Co6BSiGe (P-6), in the ferromagnetic phase | PBEsol | ΔHf -0.3 eV per atom
LaSO (Cmce) | PBEsol | ΔHf -2.7 eV per atom
ordered MoSe1.5Te0.5 (R3m) | r2SCAN+rVV10 | ΔHf -0.6 eV per atom
K3Ag2AuAs2 (P2/c) | PET-OMat-S (machine-learned potential) | ΔHf -0.4 eV per atom
MnFe2Si (Pm-3m) | optPBE-vdW (remark: not the ground state; doubtful: it includes the strain energy of another functional's geometry) | ΔHf -0.2 eV per atom
Ba2IrRhBi2F2 (P-4m2) | vdW-DF-cx (remark: doubtful: it includes the strain energy of another functional's geometry) | ΔHf -1.7 eV per atom
SrCuSb (P63/mmc) | r2SCAN+SOC | ΔHf -0.8 eV per atom
BaFeSeO6 (P312) | PBEsol (remark: doubtful: two programs disagree under PBEsol) | ΔHf -1.6 eV per atom